DFT results

tetragonal B2Co2Pr(101) surface (I4/mmm), 13.2 Å thick film by PET-OMat-S (machine-learned potential) => surface energy per unit area 2.1 J/m²
YSc4Pd5 (P4/mmm), (101) surface, 9.8 Å film by hybrid DFT (HSE06) (remark: doubtful: it includes the strain energy of another functional's geometry) => surface energy per unit area 1.5 J/m²